Crystal; Space group; Case; Functional; Volume [Å³ per atom]
orthorhombic ScInGaN₃; Imm2, No. 44; biaxially strained by -2.4% in the (001) plane; optB88-vdW; 14
orthorhombic PdNiB; Pmn2₁, No. 31; -; DFT (PBE); 11
trigonal Nb₂W₂SSe₇; P3m1, No. 156; under an applied pressure of 2 GPa; DFT (LDA); 19
Na2Mn3O4; C2/c; -; PBE+U; 14